r²SCAN run on Hg2Ca3 (No. 127), (2 2 1) face finished: γ_surf = 0.68 J m-2
r2SCAN+rVV10 run on In2SbP (No. 122), (2 1 1) face finished: γ_surf = 0.74 J m-2
r²SCAN run on CuTiGeAs (No. 129), (1 1 1) face finished: γ_surf = 1.20 J m-2
r²SCAN run on MnFeGa (Pnma), (103) surface finished: γ_surf = 1.66 J m-2
r²SCAN run on AlCu2Sc (No. 225), (2 2 1) face finished: γ_surf = 1.67 J m-2
r²SCAN run on Pd2PrSi2 (No. 139), (1 0 4) face finished: γ_surf = 1.40 J m-2
r²SCAN run on Ni16MgY2 (No. 160), (12-32) face finished: γ_surf = 2.05 J m-2
r²SCAN run on Sr3Lu4O9 (R32), (01-12) surface finished: γ_surf = 1.07 J m-2
r2SCAN+rVV10 run on Cd2GeSiAs4 (No. 82), (1 0 0) face finished: γ_surf = 0.88 J m-2
r²SCAN run on TiCuSiAs (P4/nmm), (102) surface finished: γ_surf = 1.31 J m-2
r²SCAN run on Pr2BiO2 (I4/mmm), (101) surface finished: γ_surf = 0.76 J m-2
r²SCAN run on Ni16MgLa2 (No. 160), (11-23) face finished: γ_surf = 1.81 J m-2
r²SCAN run on FeCr3As4 (No. 10), (1 0 -2) face finished: γ_surf = 1.16 J m-2
r²SCAN run on MoNb2 (No. 139), (1 1 4) face finished: γ_surf = 2.76 J m-2
r²SCAN run on θ-copper dialuminide, (3 2 1) face finished: γ_surf = 1.27 J m-2
r²SCAN run on Er3AlC (Pm-3m), (100) surface finished: γ_surf = 1.31 J m-2
r²SCAN run on Zr6Cu16Al7 (Fm-3m), (111) surface finished: γ_surf = 2.01 J m-2
r²SCAN run on HgCa2 (No. 62), (0 1 0) face finished: γ_surf = 0.59 J m-2
r²SCAN run on Mg2CdSe3 (Cc), (010) surface finished: γ_surf = 0.46 J m-2
r2SCAN+rVV10 run on tsumgallite (gallium oxide hydroxide), (1 0 0) face finished: γ_surf = 0.83 J m-2
r²SCAN run on hafnium(IV) silicate (No. 141), (1 0 0) face finished: γ_surf = 1.16 J m-2
r²SCAN run on TiW (Cmmm), (110) surface finished: γ_surf = 2.76 J m-2
r²SCAN run on RuEuSi2 (No. 11), (1 0 -1) face finished: γ_surf = 1.55 J m-2
r2SCAN+rVV10 run on In2CaP2 (No. 194), (10-10) face finished: γ_surf = 0.89 J m-2